DFT results

Ba2SiSe2S3 (Cm, No. 8); HSE06 (remark: doubtful: it includes the strain energy of another functional's geometry); energy of mixing from Ba2SiSe5 and Ba2SiS5 in the Cm structure -20.05 meV/atom